According to optB88-vdW, a B_i (q = 0) center in tetragonal ZrN (space group #139) (under +1.6% of biaxial strain in the (001) plane, 32-atom cell, Zr-rich) (remark: doubtful: it includes the strain energy of another functional's geometry) has a ΔE_f of 3.99 eV.